Calculated properties

| crystal | symmetry | system | theory | 589 nm refractive index with excitonic contributions included |
|---|---|---|---|---|
| trigonal MgZnS₂ | P3m1 | uniaxially strained by +3% along [11̄00] | HSE06+BSE | 2.405 |